When a vacuum-separated ZrO2 (111) slab containing 5 cation planes and constructed from the non-centrosymmetric orthorhombic structure (space group Pca2_1) (polar axis c, with 4 HF taken up on each face per 46 Å² cell) is calculated with r²SCAN on r²SCAN+rVV10 geometries (remark: not checked against measurements; some molecules are loosely bound and turn easily; sensitive to the arrangement of H), the vacuum level difference between the polar faces (positive minus negative) is -2.27 eV.
We ran PBEsol on r²SCAN+rVV10 geometries on a free-standing (011) film of 8 cation layers cut from polar orthorhombic (Pca21) Hf0.5Zr0.5O2 (polar axis c, Hf and Zr in alternate planes, 1×2 cell, with 3 × (OH⁻ added on the positive face and H⁺ added on the negative face) per 75 Å² cell) (remark: not checked against measurements; it may have no barrier to the lower form; sensitive to the arrangement of H; only metastable) and found that its vacuum level difference between the polar faces (positive minus negative) is 0.04 eV.